{"compound": "reaction Ti(cyclo[CCHCHCHCH])(CH3)2(Cp)* → Ti(CH3)2(Cp)* + cyclo[CCHCHCHCH]* on N/Ti-terminated TiN(100)", "method": "optB88-vdW//rev-vdW-DF2", "remark": "the same calculation in rev-vdW-DF2 missed its lab check; only an estimate, as no saddle converged", "activation barrier from the adsorbed reactant [eV]": 0.65}
{"compound": "scandium trialuminide", "space_group": "Pm-3m", "system": "I bound to the Al vacancy, I adjacent to 4 Sc and 8 Al", "method": "r2SCAN+rVV10 on rescaled r2SCAN geometries", "remark": "not checked against measurements; the small cell strains the interstitial, raising its energy", "binding energy of interstitial I to the vacancy (positive if they attract, without zero-point energy) [eV]": 4.10, "binding energy of interstitial I to the vacancy (positive if they attract, with zero-point energy from r2SCAN) [eV]": 4.10}
{"compound": "bare α-Al2O3 (0001) substrate", "system": "F atom (in F4Mo; bonded to Mo, and to Al of the surface) of reacted MoF6 (split into F4Mo (on Al and O) and 2 × F (on Al)), surface concentration Γ = 0.73 nm⁻²", "method": "r2SCAN+rVV10", "remark": "other products may be lower", "bond length F-Mo [Å]": 2.18, "bond length F-Al (to the surface) [Å]": 1.73, "height above the adsorbate-free surface's top heavy atom [Å]": 1.9}
{"compound": "Al(CH3CH(CH2)CH3)2Cl on Al-terminated γ-TiAl(110)", "method": "rev-vdW-DF2", "remark": "this method missed its lab check on binding energies; some starts fell apart, so it may be short-lived", "harmonic free energy of adsorption at 10 Pa (200 °C) [eV]": -0.06, "harmonic free energy of adsorption at 10 Pa (300 °C) [eV]": 0.24, "harmonic free energy of adsorption at 10 Pa (400 °C) [eV]": 0.54}